First-principles data

1. 3C-carborundum, magnesium substitutional on silicon, 3C polytype, charge 0, spin 1, about C3v symmetry, nucleus: Mg with 4 C at 2.04 to 2.14 Å, part of the defect, 2.13 Å from the atom with the most spin: PBEsol on HSE06 geometries (remark: the isotropic part lacks core polarization) ²⁵Mg isotropic hyperfine coupling constant 2.91 MHz, axial component b of the ²⁵Mg hyperfine tensor (A∥ = A_iso + 2b) 1.40 MHz
2. free-standing (100) slab of polar orthorhombic (Pca21) HfO₂ with 6 cation layers, c-polar, clean 1×2 slab cell, 1 Zr substituting Hf per 51 Å² cell, dopants in the top cation layer: r²SCAN+rVV10 (remark: not checked against measurements) average effective coordination number (ECN) of zirconium atoms 4.3, average Zr–ligand distance in the first coordination shell 2.025 angstrom, mean Zr Bader charge 2.59 e, mean change in the vectors of bonds distant from the dopant sites 0.01 angstrom
3. Zr diffusion along the Cu(111)/Al-terminated α-Al₂O₃(0001) coincidence interface, near-coincidence 13:4 cell, rotated through 13.9°, Al₂O₃ layer under -4.2% and -4.2% in-plane strain: RPBE (remark: the same calculation in r2SCAN missed its lab check; an idealized interface; metastable, as the host can rebuild around the defect; the cell's two interfaces act on each other across the thin layer) segregation energy relative to the most stable site in bulk Cu (negative = favourable) -2.46 eV
4. CH₃OH adsorbed on Ru(0001) with a precoverage of 5.9 CH₃ nm⁻², slab cell with a surface area of 1.02 nm²: rev-vdW-DF2 shortest adsorbate-to-substrate O–Ru bond distance 2.29 angstrom, adsorbate C–H bond length 1.10 angstrom, adsorbate C–O bond length 1.44 angstrom, adsorbate O–H bond length 0.98 angstrom
5. elementary step SiH₂I₂* → SiHI₂* + H* on TaSi₂(101̄2) (Si termination) with CH₃O pre-adsorbed at 7.9 per nm², slab cell with a surface area of 1.53 nm²: rev-vdW-DF2 (remark: this method missed its lab check on clean surfaces' barriers; the surface itself rearranges; the layer rearranges into a lower form than its reference; the layer has a lower arrangement that the search missed; counts from the reactant's rearranged layer; the top may be too high, as its layer is in a higher form than the reactant's; the search may have missed a lower arrangement of the layer; may include a further rebuilding of the surface) reverse reaction barrier with respect to separately adsorbed products 1.55 eV
6. Na:Hf₀.₅Zr₀.₅O₂ in the antipolar Pbca phase, 6.25 cation% Na, with compensating V_O on 4.69% of O sites, fully relaxed Hf₁₅Zr₁₅Na₂O₆₁ supercell, one special quasi-random structure: LDA (remark: not checked against measurements) shortest cell edge in the pseudocubic setting 4.964 angstrom, pseudocubic lattice parameter bpc, with apc ≤ bpc ≤ cpc 5.065 angstrom, long-axis lattice parameter of the pseudocubic cell 5.184 angstrom
7. reaction MoO2(acac)2* + O* → MoO2(acac)* + CH3C(O)2CHC(CH3)O* on Mo(321), acac: acetylacetonate: harmonic transition-state theory on r²SCAN+rVV10//rev-vdW-DF2 (remark: the same calculation in rev-vdW-DF2 missed its lab check on barriers; a lower path, on which other bonds change too, may exist; the barrier may be far too high, as the path may not begin at the reactant's lowest pose; only an estimate, as no saddle converged) log10 of the forward rate constant in s⁻¹ at 200 °C, per site at unit coverages -12.1, log10 of the forward rate constant in s⁻¹ at 300 °C, per site at unit coverages -7.8, log10 of the forward rate constant in s⁻¹ at 400 °C, per site at unit coverages -4.8, base-10 logarithm of the per-site reverse rate constant in s⁻¹ at 300 °C and unit coverages -12.8
8. complex of one oxygen vacancy and 2 fluorine atoms near the a-HfO₂/a-InGaZnO₄ interface, d_int = 5.7 Å (in a-HfO₂, from interface #1): HSE06 (remark: one site in one model; a lower structure may be missing; not checked against measurements) binding energy relative to 2 separated F interstitials 5.5 Å deep in amorphous HfO₂ (positive for binding), with the Fermi level at the a-InGaZnO₄ midgap 1.45 eV, binding energy of 2 F atoms relative to separate interstitials 5.5 Å into amorphous HfO₂ (positive if bound), Fermi level at the amorphous InGaZnO₄ conduction-band edge 1.45 eV
9. α-MoO₃(010) (initially bare) at a coverage of 5.4 HF/nm², 1.29 nm² slab cell: HSE06//r²SCAN+rVV10 (remark: a rebuilt layer, which a real surface needn't reach; the slab may be too thin) valence-band maximum (VBM) of the upper half-slab on the absolute vacuum scale -9.12 eV, LUMO level of the upper half of the slab relative to vacuum -5.46 eV
10. amorphous In-Ga-Zn-O (In:Ga:Zn = 2:1:2), Zn atom (bonded to 3 O; to 4 O without the defect; 2.29 Å from the defect) at an O vacancy (charge 0; the missing O was bonded to 1 Ga and 3 Zn; nearest metals Zn at 1.2 Å, Ga at 1.9 Å, Zn at 2.3 Å, Zn at 2.6 Å and Zn at 3.6 Å): HSE06 on r²SCAN geometries (remark: such values missed their lab check; a learned potential made the glass) ⁶⁷Zn NMR quadrupolar coupling parameter C_Q 40.0 MHz
11. monoclinic P21/c ZrO₂, in-plane lattice fixed to the polar phase's (011) plane at +3% biaxial strain, most stable orientation of this phase: r²SCAN (remark: not checked against measurements) film energy relative to the polar orthorhombic phase (Pca2_1) film -14.6 meV per formula unit
12. initially bare Al(100), then modified (added F: 25.1 per nm²), recoil ejection of F from the surface, kick along the outward normal to the F atom, which has 2 F-Al bonds to the surface and is outermost, 1.27 nm² cell at 0 K: r²SCAN molecular dynamics (remark: not checked against measurements; the fragment may still share charge with the slab where its flight was stopped) estimated asymptotic outward kinetic energy of F for an initial recoil energy of 9.64 eV 0.12 eV
13. amorphous In-Ga-Zn-O (In:Ga:Zn = 2:1:1), Zn atom (bonded to 4 O; 3.10 Å from the defect) at an O vacancy with one H 2.2 Å away (charge -1; as H on metal; the missing O was bonded to 1 In and 2 Ga; the metals nearest to the vacant site are Ga at 1.0 Å, Ga at 1.8 Å, In at 2.7 Å, In at 3.0 Å and Zn at 3.4 Å): r²SCAN (remark: such values missed their lab check; a learned potential made the glass; metals trap two of the electrons, and in HSE06 such forms are almost never as stable as charge +1) ⁶⁷Zn NMR quadrupolar coupling parameter C_Q 36.8 MHz, EFG tensor asymmetry 0.72
14. wurtzite aluminium nitride (P6₃mc), germanium substitutional on aluminum neighboring a sulfur substitutional on nitrogen, charge -1, spin 1/2, about Cs symmetry, nucleus: Ge with 2 N at 2.00 Å, 1 S at 2.52 Å and 2 Al at 2.58 Å, part of the defect and with the most spin: HSE06 (remark: the isotropic part lacks core polarization) ⁷³Ge principal hyperfine coupling constant of smallest magnitude -47.4 MHz, ⁷³Ge principal hyperfine coupling constant of intermediate magnitude -50.2 MHz, principal ⁷³Ge HFCC of greatest magnitude -134 MHz
15. ordered AlSb₀.₅As₀.₅ (P4̄m2), interstitial sodium atom, alloy with an ordered atomic arrangement: r²SCAN+rVV10 sodium Bader net charge at a total defect charge of +1 0.79 e
16. the reaction Si3H8* → SiH3SiH2SiH2* + H* on Si-terminated MnP-type RhSi(011) (axes b < a < c) precovered with 4.4 CH2CHCH2 per nm², 1.58 nm² cell: harmonic transition-state theory on RPBE//rev-vdW-DF2 (remark: the layer rearranges into a higher form than its reference, and a lower one may exist; the reactant is unbound in this method, so this means little) log10 of the forward rate constant in s⁻¹ at 200 °C -11.5, log10 of the forward rate constant in s⁻¹ at 300 °C -7.4, log10 of the forward rate constant in s⁻¹ at 400 °C -4.6
17. interstitial H in amorphous In-Ta oxide (In:Ta = 5:1), charge +1, as a hydroxyl whose O is bonded to In at 2.16 Å, Ta at 2.21 Å, In at 2.54 Å, with the next O 2.04 Å from H: r²SCAN (remark: a learned potential made the glass; this method's wavenumbers just missed their lab check) harmonic ν(O-H) 3530 cm^-1, oxygen–hydrogen bond length 0.974 angstrom, Bader charge on H 0.57 e
18. gallium zinc oxide (amorphous, 1 Ga per 2 Zn), Ga atom (bonded to 4 O; 2.86 Å from the defect) at an O vacancy holding one H (charge -1; as H on metal; the missing O was bonded to 1 Ga and 2 Zn; nearest metals Zn at 1.5 Å, Ga at 1.6 Å, Zn at 1.9 Å, Ga at 3.2 Å and Zn at 3.2 Å): HSE06 on r²SCAN geometries (remark: such values missed their lab check; a learned potential made the glass; metals trap two of the electrons, and in HSE06 such forms are almost never as stable as charge +1) C_Q(⁷¹Ga) 8.1 MHz
19. titanium disilicide (Cmcm), chromium substitutional on titanium: optB86b-vdW on r²SCAN geometries μ(Cr) 1.26 μB
20. interstitial H near the Al₂O₃/In₀.₅Ga₀.₅As(110) interface, 0.1 Å into the amorphous Al2O3 from interface 2, the lower (110) face of In0.5Ga0.5As against Al2O3, bonded to 1 As at charge +1, bonded to 1 As at charge -1: TASK (remark: one site in one model; not converged with the cell's size; the same calculation in HSE06 missed its lab check) thermodynamic charge transition level ε(+1/-1) referenced to the In₀.₅Ga₀.₅As valence band maximum 0.54 eV
21. amorphous In-Ga-Zn-O (In:Ga:Zn = 2:1:3), In atom (bonded to 6 O; 3.96 Å from the defect) at an O vacancy holding one H (charge +1; as H on metal; the missing O was bonded to 1 Ga and 3 Zn; nearest metals Zn at 1.8 Å, Zn at 2.0 Å, Zn at 2.3 Å, Ga at 2.9 Å and Zn at 3.4 Å): r²SCAN (remark: such values missed their lab check, which had only other elements; a learned potential made the glass) ¹¹⁵In NMR quadrupolar coupling parameter C_Q 175 MHz, EFG tensor asymmetry 0.76
22. polar orthorhombic (Pca21) Hf0.75Zr0.25O2 with uncompensated vacancies on 6.25% of the O sites, stress-free, one quasi-random Hf24Zr8O60 cell, uniform polarization reversal with oxygen crossing the cation planes, through Pbcm: PBEsol (remark: the same calculation in r2SCAN+rVV10 missed its lab check; real films switch at far lower fields) intrinsic coercive field from max. dE/dP along the path, forward switching 14.4 MV/cm, theoretical intrinsic coercivity from the steepest slope of the polarization-reversal path, backward 13.2 MV/cm
23. otherwise H-terminated Ge(110), band of the Si-H stretch of SiH bonded to two Cl and Ge (one mode per cell) at the reacting site after the step SiH2Cl2(g) → SiHCl2* + H* (at two bonded surface atoms (bare Ge and bare Ge)), 1.4 nm² per periodic cell: PBEsol (remark: not checked against measurements; the product may have lower forms) IR intensity per cell with the field normal to the surface 0.1 km/mol
24. β-trisilicon tetranitride, hafnium substitutional on silicon neighboring a nitrogen vacancy, charge -2, spin 1/2, on the N site with 3 Si at a mean 1.74 Å, about Cs symmetry, nucleus: Si with 4 N at 1.68 to 1.75 Å, 3.29 Å from the atom with the most spin: PBEsol on HSE06 geometries (remark: the isotropic part lacks core polarization) ²⁹Si a_iso -44.7 MHz, ²⁹Si anisotropic hyperfine parameter b (with A∥ = a + 2b) -1.70 MHz
25. trimolybdenum silicide (Pm3̄n), cobalt diffusion by exchange with a vacancy, substitutional on the Mo site, paired with V_Mo: PBEsol on r²SCAN geometries (remark: not checked against measurements) Eb(solute–vacancy), with Eb > 0 for attraction 0.25 eV
26. aqueous [V(H₂PO₄)(H₂O)₅]²⁺ ion, octahedral, triplet, ligand bound by 1 phosphoryl O, protonated at phosphoryl O ×2; ligand, in any protonation state: phosphate: ωB97M-V/SMD//B3LYP-D4 with no outer waters highest occupied molecular orbital (HOMO) energy -10.688 eV, E(LUMO) (may correspond to a diffuse state) -1.062 eV, implicit-solvent free energy of solvation -964.2 kJ/mol, dipole moment about the center of mass 18.76 D
27. vanadium disilicide (P6₂22), oxygen atoms inserted at random interstitial positions, 3.2 per 100 host sites, ferromagnetic initial configuration, static lattice, directionally averaged, two-current model: PBEsol + Kubo-Greenwood (remark: not checked against measurements; spin mixing could raise it; the host has few or slow carriers, so it may be off severalfold; the interstitials may not be on their most stable site; another site could change it twofold or more) residual electrical resistivity 135 μΩ cm, residual electrical resistivity normalized by defect concentration 43 μΩ cm per % of sites
28. bare wurtzite ZnO(101̄0), ordered monolayer of the sulfonic acid C4H10O3S (R-SO3H → RSO3* + H*, R = butyl, H* on a surface anion): rev-vdW-DF2 (remark: not checked against measurements; a small difference, which magnifies errors) differential reaction energy per molecule from 2.39 to 2.98 molecules/nm² (negative = favorable) -3.3 eV, differential reaction energy per molecule from 2.98 to 3.98 molecules/nm² (negative = favorable) -1.8 eV
29. zinc blende indium monoarsenide (F4̄3m), zirconium substitutional on indium, defect charge of +1: r²SCAN + T-matrix (remark: not checked against measurements; the defect's scattering is probably a little low; a charged defect's resonance can depend on the cell's size; the host's gap nearly or wholly closes in this functional) f_res,min from the phonon scattering phase shifts, sharp or broad resonance 2.3 THz
30. Ga substituted for one Ta atom 3.3 Å beneath the N-terminated (101̄1) surface of ε-TaN: rev-vdW-DF2 (remark: this method missed its lab check on pure metals) substitution energy E_sub with GaH₃ gas minus 3/2 H₂ as the Ga reservoir and solid Ta as the Ta reservoir 1.90 eV
31. pre-reactive complex in the gas-phase insertion reaction of Al(CH₃)₂Cl with SiHCl to give Al(SiHCl₂)(CH₃)₂, spin singlet: ωB97X-D3(BJ) Al–Cl separation for the bond that undergoes scission in the reaction 2.30 angstrom, MBO(Al–Cl) for the bond broken during the reaction 0.60, Al-Si internuclear distance for the bond formed in going from reactants to products 3.20 angstrom, Mayer bond order (MBO) of the Al–Si bond created during the reaction 0.04, Si-Cl internuclear distance for the bond formed in going from reactants to products 2.31 angstrom, Mayer bond order (MBO) of the Si–Cl bond created during the reaction 0.69
32. rhombohedral barium metatitanate, ruthenium substitutional on barium: HSE06 (remark: not converged with the cell's size; less sure for a partly filled d or f shell; the carriers may be the host's own; a charge may not be stable; the host's gap is unsure) (-1/-3) charge transition level above the VBM 3.78 eV, (-1/-3) charge transition level below the CBM 0.38 eV